Computed values

Sc3YGaN5 [Imm2] by HSE06 -> D_calc 5.181 g/cm^3, average nearest-neighbor distance 2.211 angstrom, lattice constant a 3.187 angstrom, b-axis length 4.605 angstrom, cell length c 15.88 angstrom, ⟨d⟩ from the Y site to its 6 NNs 2.335 angstrom
Mn4CuC2As [P-6m2], on the lattice of Mn4AuC2As by BEEF-vdW -> electronic density of states near the Fermi level (within about 0.2 eV) 0.504 states/eV per atom, spin polarization near the Fermi level -28.37 %, largest local spin magnetic moment μ_spin 2.481 μB